## rutile germania, Ga on the Ge site
r2SCAN, against HSE06's band edges results
dopant acceptor ionization energy E<sub>A</sub> − E<sub>V</sub>: 0.66 eV
depth of the deepest CTL from the closest band edge: 0.66 eV